First-principles data

1. Ca-Ag-Zn compound Ca3Ag3Zn8 [Immm], compare: mixture: BEEF-vdW against the same mixture relaxed again (remark: relaxed again to a volume 10% larger than its try's) E(compound) − E(competing-phase mixture) in BEEF-vdW -4 meV per atom
2. tantalum nitride (Ta5N6) [P6_3/mcm], compare: mixture: BEEF-vdW against the same mixture relaxed again E(compound) − E(competing-phase mixture) in BEEF-vdW 11 meV per atom
3. full-Heusler Ni2HfSn [Fm-3m], compare: mixture: BEEF-vdW against the same mixture relaxed again E(compound) − E(competing-phase mixture) in BEEF-vdW 20 meV per atom
4. Al4SiC4 [P63mc], compare: mixture: BEEF-vdW against the same mixture relaxed again E(compound) − E(competing-phase mixture) in BEEF-vdW 51 meV per atom
5. strontium aluminum oxide (SrAl4O7) [C2/c], compare: mixture: BEEF-vdW against the same mixture relaxed again E(compound) − E(competing-phase mixture) in BEEF-vdW -15 meV per atom
6. praseodymium nickel antimonide (PrNiSb2) [P4/nmm], compare: mixture: BEEF-vdW against the same mixture relaxed again E(compound) − E(competing-phase mixture) in BEEF-vdW -7 meV per atom
7. hafnium tantalum carbide (Hf2Ta2C3) [R-3m], compare: mixture: BEEF-vdW against the same mixture relaxed again E(compound) − E(competing-phase mixture) in BEEF-vdW 3 meV per atom
8. Li-Zr-Ga compound LiZrGa2 [P4/mmm], compare: mixture: BEEF-vdW against the same mixture relaxed again E(compound) − E(competing-phase mixture) in BEEF-vdW 10 meV per atom
9. ordered Ta0.5Nb0.5S2 [Pm], compare: mixture: BEEF-vdW against the same mixture relaxed again E(compound) − E(competing-phase mixture) in BEEF-vdW -4 meV per atom
10. ruthenium phosphide (Ru3P2) [P-3m1], compare: mixture: BEEF-vdW against the same mixture relaxed again E(compound) − E(competing-phase mixture) in BEEF-vdW -21 meV per atom
11. Bi2O2Te [I4/mmm], compare: mixture: BEEF-vdW against the same mixture relaxed again E(compound) − E(competing-phase mixture) in BEEF-vdW 8 meV per atom
12. Zr5Sb3O [P63/mcm], compare: mixture: BEEF-vdW against the same mixture relaxed again E(compound) − E(competing-phase mixture) in BEEF-vdW 70 meV per atom
13. lanthanum gadolinium oxide (La2GdO3) [P-3m1], compare: mixture: BEEF-vdW against the same mixture relaxed again E(compound) − E(competing-phase mixture) in BEEF-vdW 48 meV per atom
14. Cr3RhN [Pm-3m], compare: mixture: BEEF-vdW against the same mixture relaxed again E(compound) − E(competing-phase mixture) in BEEF-vdW -30 meV per atom